Q: What does rev-vdW-DF2 give for monoclinic Ir2PdNiSi4 in Pm (+4.5% shear strain between [100] and [010])?
A: The calculated energy gap is 0.00 eV.